DFT results

crystal, symmetry, theory, absorption cross section per unit volume of a small sphere in water from 400 to 700 nm [μm²/μm³], absorption cross section per unit volume of a small sphere in water from 700 to 1350 nm [μm²/μm³]
SrAu10Zn2, Fmmm, r²SCAN, 26, 2.9
Pd8Zn3As2, #65, r²SCAN, 19, 4.6